Calculated properties

At the GFN1-xTB (tight binding) level, β1-trinickel silicide (remark: without LO-TO splitting) shows a highest phonon wavenumber at q = 0 (without LO–TO splitting) of 159 cm^-1.